Simulation summary

When BP (F-43m) with Mg on 3.12% of the B sites (1.3×10²¹ cm⁻³) (periodic array of neutral dopants, at the undoped r2SCAN lattice, no spin-orbit coupling) is calculated with HSE06 on r2SCAN geometries (remark: not checked against measurements; its carriers are neither clearly free nor bound; the valence band edge is ill-defined), the doping-induced shift of the lowest sublevel of the split valence band edge is -0.819 eV, the Bloch spectral weight of the lowest level of the split VBM is 27 %, the doping-induced shift of the second-lowest VBM-derived level is 0.384 eV and the weight of the second-lowest split VBM level in the spectral function is 70 %.